Calculated properties

Within RPBE + Boltzmann transport with electron-phonon scattering, Ni2Ta (I4/mmm) (remark: the same calculation in r2SCAN missed its lab check; the lattice has imaginary phonons at 295 K in one or more functionals) is found to have a ρ_a(295 K), phonon-limited of 17.4 uOhm cm, a c-axis phonon-limited resistivity at 295 K of 20.1 uOhm cm, a phonon-limited ρ (295 K, from direction-averaged σ) of 18.2 uOhm cm and an EMFP at 295 K (ρλ product / phonon-limited resistivity) of 7.51 nm.
Within r2SCAN + Boltzmann transport with electron-phonon scattering, InPPd5 (P4/mmm) (remark: this method missed its lab check) is found to have a ρ_a(295 K), phonon-limited of 15.2 uOhm cm, a c-axis phonon-limited resistivity at 295 K of 9.48 uOhm cm, a phonon-limited ρ (295 K, from direction-averaged σ) of 12.6 uOhm cm and an EMFP at 295 K (ρλ product / phonon-limited resistivity) of 23.7 nm.
B2 AlIr was studied in RPBE + Boltzmann transport with electron-phonon scattering (remark: the same calculation in r2SCAN missed its lab check), where its ρ_ph(295 K) equals 3.64 uOhm cm and its EMFP at 295 K (ρλ product / phonon-limited resistivity) equals 62.8 nm.
Within PBEsol + Boltzmann transport, AuCuSn (I4/mmm) (remark: the same calculation in r2SCAN missed its lab check) is found to have a ρ_a(295 K), phonon-limited of 8.67 uOhm cm, a c-axis phonon-limited resistivity at 295 K of 14.7 uOhm cm and a directionally averaged electron-phonon resistivity at 295 K of 10.0 uOhm cm.
nickel monosilicide (NiSi) (Pmmn) (axes labelled so that a is shorter than b) was studied in r2SCAN + Boltzmann transport (remark: this method missed its lab check), where its ρ_a(295 K), phonon-limited equals 11.4 uOhm cm, its phonon-limited electrical resistivity along b at 295 K equals 10.9 uOhm cm, its c-axis phonon-limited resistivity at 295 K equals 6.81 uOhm cm and its directionally averaged electron-phonon resistivity at 295 K equals 9.20 uOhm cm.
β-tungsten diphosphide (setting with a shortest and b longest) was studied in r2SCAN + Boltzmann transport with electron-phonon scattering (remark: this method missed its lab check), where its ρ_a(295 K), phonon-limited equals 34.1 uOhm cm, its phonon-limited electrical resistivity along b at 295 K equals 47.0 uOhm cm, its c-axis phonon-limited resistivity at 295 K equals 25.9 uOhm cm, its phonon-limited ρ (295 K, from direction-averaged σ) equals 33.6 uOhm cm and its EMFP at 295 K (ρλ product / phonon-limited resistivity) equals 13.0 nm.
Within r2SCAN + Boltzmann transport, B2 AlSc (Pm-3m) (remark: this method missed its lab check) is found to have a ρ_ph(295 K) of 14.5 uOhm cm, a ρ_ph(373 K) of 18.8 uOhm cm and a ρ_ph(673 K) of 35.4 uOhm cm.